Calculated properties

PBEsol gives F6 Fe2 Li1 Na1 (Amm2, orthorhombic) (ε_[100] = -0.5%, uniaxial) a calculated band gap of 0.00 eV.

revPBE gives Ge1 Mn3 (Pm-3m, cubic) a calculated band gap of 0.00 eV. Experimentally, Ge1 Mn3 (phase not stated) has a band gap of 0 eV (a metal, no gap).

SevenNet-l3i5 (machine-learned potential) gives LuTaO4 (Pnc2) a K0 of 130 GPa.

LDA predicts that Ba3 O5 Ti1 (I4/mcm, tetragonal) (remark: without LO-TO splitting) has a highest phonon wavenumber at q = 0 (without LO–TO splitting) of 776 cm-1.